{"compound": "clean (100)-oriented TiN surface", "system": "reaction Mo(cht)(CO)3 → Mo(cht)(CO)2* + CO* (Mo(cht)(CO)3 = tricarbonyl(cycloheptatriene)molybdenum) at a full inhibitor layer of acetic acid (bound by AcOH → C2H3O2* + ½ H2; 5.6 per nm²), less one molecule per cell,, A = 1.78 nm² per cell", "method": "r2SCAN+rVV10", "remark": "not checked against measurements", "energy change of reaction from isolated reactants to adsorbed products [eV]": -0.28}
{"compound": "scission of surface-bound RuO(C2H4)F3 into surface-bound RuOF3 and C2H4 on Ru(0001)", "method": "RPBE//rev-vdW-DF2", "remark": "this method puts whole depositions too far uphill", "Δ_rE for separately adsorbed species [eV]": -0.61}
{"compound": "NH* + O* → OH* + N* on an Al-terminated RuAl(100) slab", "method": "rev-vdW-DF2", "remark": "not checked against measurements", "Δ_rE for separately adsorbed species [eV]": 0.21}
{"compound": "reaction Al(C2H5)2(Cp)* → Al(C2H5)2* + (Cp)* on Al/Ir-terminated IrAl(110)", "method": "rev-vdW-DF2", "remark": "this method puts whole depositions too far uphill", "Δ_rE for separately adsorbed species [eV]": 0.23}
{"compound": "Al(C2H5)Cl2_ad → Al(C2H5)Cl_ad + Cl_ad on Al-terminated γ-TiAl (110)", "method": "optB88-vdW//rev-vdW-DF2", "remark": "this method puts whole depositions too far uphill", "Δ_rE for separately adsorbed species [eV]": 0.20}
{"compound": "MoCl2* + H* → MoCl* + HCl* on the Si-terminated (10-11) surface of hexagonal MoSi2", "method": "r2SCAN+rVV10//rev-vdW-DF2", "remark": "this method puts whole depositions too far uphill; a bond is so stretched that an adsorbate may be little more than its pieces", "Δ_rE for separately adsorbed species [eV]": 1.40}
{"compound": "clean (110) facet of W", "system": "reaction HfCp(NMe2)3 → Hf(C5H5)(NMe2)2* + NMe2* (HfCp(NMe2)3 = (cyclopentadienyl)tris(dimethylamido)hafnium) at a full inhibitor layer of isopropanol (bound by iPrOH → C3H7O* + ½ H2; 4.0 per nm²), less one molecule per cell,, A = 1.48 nm² per cell", "method": "optB88-vdW//r2SCAN+rVV10", "remark": "not checked against measurements; a product has no bond to the surface, and might desorb; the inhibitors move aside, over an unknown barrier", "energy change of reaction from isolated reactants to adsorbed products [eV]": 0.74}
{"compound": "the reaction AlH(CH3)2Cl* → AlH(CH3)2* + Cl* on Al-terminated θ-CuAl2(001)", "method": "RPBE//rev-vdW-DF2", "remark": "this method puts whole depositions too far uphill; an adsorbate has partly split", "Δ_rE for separately adsorbed species [eV]": -0.04}
{"compound": "a-SiO2 surface at a coverage of 4.1 Si-CH3 nm⁻²", "system": "etch step (*O)2Si(CH3)2 + HCl(g) → (*O)2SiCl(CH3) + CH4(g) (HCl replacing CH3), cleavage of the 1.84 Å bond of the Si initially coordinated by O at 1.64 and 1.65 Å and C at 1.84 and 1.85 Å, cell area 1.45 nm²", "method": "HSE06-D3(BJ)//r2SCAN+rVV10 with a ωB97M-V cluster correction", "remark": "not checked against measurements; may include the release of crowding strain; one patch of a glass that a learned potential made; one site of one small amorphous model", "energy of the separated products relative to the separated reactants [eV]": -1.27, "ΔE_rxn from isolated reactants to adsorbed products (before desorption) [eV]": -1.52, "desorption energy of the gas-phase product [eV]": 0.24}
{"compound": "O2* → 2 O* on O-precovered Rh(111) (11.9 O/nm²)", "system": "in-plane cell area 1.01 nm²", "method": "r2SCAN+rVV10//rev-vdW-DF2", "remark": "not checked against measurements; the slab's lower magnetic state isn't used", "Δ_rE for separately adsorbed species [eV]": -1.78}
{"compound": "Si2H6(ads) → 2 SiH3(ads) on Mo(110) with 7.1 preadsorbed F atoms per nm²", "system": "in-plane cell area 1.12 nm²", "method": "r2SCAN+rVV10//rev-vdW-DF2", "remark": "not checked against measurements; the layer rearranges into a higher form than its reference, and a lower one may exist; an adsorbate has partly split; an adsorbed state may be short-lived; it may split as it lands", "Δ_rE for separately adsorbed species [eV]": -1.30}
{"compound": "reaction SiCl3I* → SiCl3* + I* on Ru/Si-terminated CsCl-type RuSi(110)", "method": "r2SCAN+rVV10//rev-vdW-DF2", "remark": "not checked against measurements", "Δ_rE for separately adsorbed species [eV]": -1.77}
{"compound": "elementary step *H2O + *O → 2 *OH over Ir(111)", "method": "rev-vdW-DF2", "remark": "not checked against measurements", "Δ_rE for separately adsorbed species [eV]": 0.49}
{"compound": "the reaction Ta((CH3)3CN)(NH)* → Ta((CH3)3CNH)N* on N-terminated ε-TaN(10-11)", "method": "optB88-vdW//rev-vdW-DF2", "remark": "this method puts whole depositions too far uphill", "Δ_rE for separately adsorbed species [eV]": 0.16}
{"compound": "surface reaction CH3CH2CH2_ads → CH3CH2CH_ads + H_ads on Al3Sc(111), Al/Sc termination", "method": "RPBE//rev-vdW-DF2", "remark": "not checked against measurements", "Δ_rE for separately adsorbed species [eV]": -0.18}
{"compound": "HN(CH3)2_ad → CH3NHCH2_ad + H_ad on δ-Ni2Si (100) (Ni-terminated, axes b < a < c)", "method": "r2SCAN+rVV10//rev-vdW-DF2", "remark": "not checked against measurements", "Δ_rE for separately adsorbed species [eV]": 0.50}
{"compound": "amorphous Si2N2O slab bearing NH2 (1.7 nm⁻²), OH (3.4 nm⁻²) and NH (3.4 nm⁻²)", "system": "reaction O-H* + PH2(tBu) → O-PH(tBu)* + H2 (PH2(tBu) = (tert-butyl)phosphine), A = 1.18 nm² per cell", "method": "r2SCAN+rVV10", "remark": "not checked against measurements; its edge-sharing tetrahedra may be unusually reactive; one patch of a glass that a learned potential made; the gaseous product is hardly bound there; the slab has a lower form", "energy change of reaction from isolated reactants to adsorbed products [eV]": -0.08}
{"compound": "scission of surface-bound CCHCHCHCO into surface-bound CHCHCHC and CO on Ni(111)", "method": "optB88-vdW//rev-vdW-DF2", "remark": "not checked against measurements", "Δ_rE for separately adsorbed species [eV]": -0.62}
{"compound": "amorphous Si3N4 with 4.3 NH2 and 4.3 NH per nm²", "system": "reaction Ru(tmm)(CO)3 → Ru(tmm)(CO)2* + CO (Ru(tmm)(CO)3 = tricarbonyl(trimethylenemethane)ruthenium), 1.16 nm² cell", "method": "r2SCAN+rVV10", "remark": "not checked against measurements; its edge-sharing tetrahedra may be unusually reactive; one patch of a glass that a learned potential made; the slab has a lower form", "energy change of reaction from isolated reactants to adsorbed products [eV]": 0.17, "energy of the separated products relative to the separated reactants [eV]": 0.40, "by-product desorption energy [eV]": 0.23}
{"compound": "dimerized (100) face of Si0.5Ge0.5 (2×1 reconstruction, every dimer atom singly Cl-terminated)", "system": "reaction PCl3 → PCl2* + Cl* (opening one of the surface's Si-Ge bonds), A = 1.22 nm² per cell", "method": "optB88-vdW//r2SCAN+rVV10", "remark": "not checked against measurements; one random arrangement of the alloy", "energy change of reaction from isolated reactants to adsorbed products [eV]": 0.49}
{"compound": "otherwise Cl-covered Ge(001)-2×1", "system": "reaction Si3H8(g) → Si2H5* + SiH3* (dissociative adsorption) at the two atoms of one dimer (bare Ge and bare Ge), 2.56 nm² cell", "method": "r2SCAN+rVV10", "remark": "not checked against measurements; one fragment hasn't reached its own site; other bonds change too", "reaction energy relative to the separated reactants [eV]": -0.72}
{"compound": "surface reaction CCN_ads → C2_ads + N_ads on NiAl(110), Al/Ni termination", "method": "r2SCAN+rVV10//rev-vdW-DF2", "remark": "not checked against measurements", "Δ_rE for separately adsorbed species [eV]": -0.54}
{"compound": "the reaction COH* → OH* + C* on Co(0001)", "method": "optB88-vdW//rev-vdW-DF2", "remark": "not checked against measurements", "Δ_rE for separately adsorbed species [eV]": -0.07}
{"compound": "the reaction BH2OCH(CH2N(CH3)2)(CH3)* → BHOCH(CH2N(CH3)2)(CH3)* + H* on Cu(111)", "method": "r2SCAN+rVV10//rev-vdW-DF2", "remark": "not checked against measurements", "Δ_rE for separately adsorbed species [eV]": -0.05}
{"compound": "fluorinated α-Al2O3(0001), with 15.3 F per nm²", "system": "ligand transfer F* + NbCl5 → Cl* + NbFCl4, which hands Cl to a top Al atom (originally bonded to 3 O and 3 F), 1.37 nm² cell", "method": "r2SCAN+rVV10", "remark": "not checked against measurements; a surface atom is also pulled from its site; the product has a lower form", "net reaction energy including product desorption, relative to the separated reactants [eV]": 2.62}
{"compound": "the reaction Mo(NH)F3* + H* → Mo(NH)F2* + HF* on Mo/N-terminated β-Mo2N(001)", "method": "r2SCAN+rVV10//rev-vdW-DF2", "remark": "this method puts whole depositions too far uphill", "Δ_rE for separately adsorbed species [eV]": 2.01}
{"compound": "otherwise hydrogen-covered 4H-SiC(000-1)", "system": "reaction SiH2(g) → SiH2* (addition to dangling bonds; one Si atom bonds to the bare site) at a bare C atom, H on an adjacent C, 0.98 nm² surface cell", "method": "rev-vdW-DF2//r2SCAN+rVV10", "remark": "not checked against measurements; a structure isn't fully relaxed", "reaction energy relative to the separated reactants [eV]": -3.24}
{"compound": "non-crystalline HfO2 with 6.7 surface OH groups per square nanometer", "system": "reaction O-H* + Si(nPr)(OMe)3 → O-Si(nPr)(OMe)2* + MeOH (Si(nPr)(OMe)3 = trimethoxy(propyl)silane), A = 1.19 nm² per cell", "method": "HSE06-D3(BJ)//r2SCAN+rVV10", "remark": "not checked against measurements; one patch of a glass that a learned potential made; other bonds change too", "energy change of reaction from isolated reactants to adsorbed products [eV]": -1.73, "energy of the separated products relative to the separated reactants [eV]": -0.94, "by-product desorption energy [eV]": 0.79}
{"compound": "non-crystalline Si4O5N2", "system": "reaction Si-O + HF → Si-F + H-O of one molecule with one Si-O bond, for a single site chosen for its low-energy product, bond length 1.65 Å, the Si under attack bound to 2 O and 2 N and the departing O to 2 Si at 91° to that bond", "method": "r2SCAN on r2SCAN+rVV10 geometries", "remark": "the same calculation in r2SCAN+rVV10 missed its lab check on reaction energies; a learned potential made the glass; the attacked bond doesn't fully break", "net reaction energy E_rxn (reference: molecule in vacuum and empty glass matrix, negative values favorable) [eV]": -1.43}
{"compound": "hydrogenated amorphous silicon carbonitride (SiCN:H) with 39% H (modelled as Si36N22C28H54)", "system": "reaction Si-N + H2 → Si-H + H-N of one molecule with one Si-N bond, at one 1.79 Å bond picked for a low transition state, with the attacked Si bonded to 1 N and 3 C, and the leaving N to 3 Si at angles of 106° and 115° to the bond", "method": "r2SCAN on r2SCAN+rVV10 geometries", "remark": "the same calculation in r2SCAN+rVV10 missed its lab check on reaction energies; the glass is a bond-switching model", "net reaction energy E_rxn (reference: molecule in vacuum and empty glass matrix, negative values favorable) [eV]": 0.26}